Calculated properties

Cs₂Al₂As₂S (C2/m) / DFT-LDA / enthalpy of formation -0.86 eV atom⁻¹
BaCaLa₂Cu (P4/mmm) / mBEEF / enthalpy of formation 0.06 eV atom⁻¹
Na₂PbCdCl₆ (R3) / r2SCAN+D3(BJ) (remark: doubtful: it includes the strain energy of another functional's geometry) / enthalpy of formation -1.69 eV atom⁻¹
Ba3SrAg4Se6 (Cm) / GGA-PBEsol / enthalpy of formation -1.21 eV atom⁻¹
LuHBr (R3̄m) / BEEF-vdW / enthalpy of formation -1.21 eV atom⁻¹
PdIn2 (P4/nmm) / mBEEF (remark: doubtful: it includes the strain energy of another functional's geometry) / enthalpy of formation -0.32 eV atom⁻¹
HBiS₂ (C2/m) / rVV10 / enthalpy of formation -0.35 eV atom⁻¹
ZnInGe₃ (Cm) / GGA-PBEsol / enthalpy of formation 0.15 eV atom⁻¹
ScZrAl (P4/nmm) / r2SCAN+D3(BJ)-ATM / enthalpy of formation -0.33 eV atom⁻¹
BaCa₂O₃ (Immm) / HSE / enthalpy of formation -2.75 eV atom⁻¹
NaLuRuH₆ (F4̄3m) / HSE (remark: doubtful: it includes the strain energy of another functional's geometry) / enthalpy of formation -0.60 eV atom⁻¹
NaAl2BiO6 (R3) / WC (remark: doubtful: it includes the strain energy of another functional's geometry) / enthalpy of formation -2.05 eV atom⁻¹
MgHfNiZn (F4̄3m) / r²SCAN / enthalpy of formation -0.25 eV atom⁻¹
TaTiVCu (Ama2) / HSE / enthalpy of formation 0.11 eV atom⁻¹
ZnTaN₂ (P4/mmm) / r²SCAN / enthalpy of formation -0.61 eV atom⁻¹
MnRu₂Sb (Fm3̄m) / DFT-LDA / enthalpy of formation 0.04 eV atom⁻¹